At the the study of a defect (r2SCAN, along one configuration coordinate) level, a Hf_Nb center in rhombohedral ordered LiTa0.125Nb0.875O3 (space group No. 146) shows a FWHM of the defect emission band at 300 K of 0.71 eV and a HR factor of the defect of 23.8.
According to DFT-r2SCAN, monoclinic ordered CdSiAs1.5P0.5 (space group No. 5) has a V/N of 23.2 A^3/atom.
According to r2SCAN+rVV10, averaged at 300 K, tetragonal AgCd2AlTe4 (space group No. 121) has a mean hole effective mass m_h* of 0.70 m_e.
According to DFT-r2SCAN, a (0 0 1) slab of orthorhombic YAlGe (space group No. 63) has a γ_surf of 1.15 J/m².
At the DFT-r2SCAN level, a (1 0 0) slab of tetragonal SrCu2O2 (space group No. 141) shows a γ_surf of 0.73 J/m².
According to r2SCAN+rVV10, against HSE06's band edges, a Si_As center in CuAu-I ordered In0.5Ga0.5As (space group No. 115) has an acceptor transition level relative to the valence band maximum of 0.07 eV and a depth of the defect's deepest level from the nearer band edge of 0.07 eV.
At the r2SCAN+rVV10 level, ScInTe3 (space group R-3m) shows a calculated minimum direct band gap of 0.61 eV.
According to DFT-r2SCAN, CaAl2As2 (space group R-3m) has a modulus of rigidity of 44 GPa and a Young's modulus E of 108 GPa.
At the DFT-r2SCAN level, tetragonal ordered CdTe0.25S0.75 (space group No. 121) shows a crystallographic density D_x of 5.08 g/cm3, a signed distance to the hull of all other phases (positive above) of 25 meV atom⁻¹ and a cohesive energy of the solid of 2.64 eV/atom.
According to r2SCAN+rVV10, tetragonal ordered CdSn0.5Ge0.5P2 (space group No. 82) has a modulus of rigidity of 34 GPa and a Young's modulus E of 89 GPa.
At the DFT-r2SCAN level, monoclinic Rh7Ir3 (space group No. 12) shows a V/N of 13.8 A^3/atom.
At the DFT-r2SCAN level, a (10-11) slab of hexagonal Zr2TiN (space group No. 194) shows a γ_surf of 1.93 J/m².
At the DFT-HSE06 level, tetragonal ordered Cd0.8Zn0.2S (space group No. 119) shows a calculated minimum direct band gap of 2.28 eV and a calculated SOC-corrected band gap of 2.25 eV.
According to DFT (LDA), Mo5GeB2 (space group I4/mcm) has a modulus of rigidity of 137 GPa and a Young's modulus E of 355 GPa.
At the r2SCAN+rVV10 level, IrSbSe4 (space group C2/m) shows a formation energy from the elements of -0.36 eV/atom.
According to DFT-r2SCAN, In2TeS4 (space group Pmma) has a crystallographic density D_x of 4.10 g/cm3, a signed distance to the hull of all other phases (positive above) of 216 meV atom⁻¹ and a cohesive energy of the solid of 3.03 eV/atom.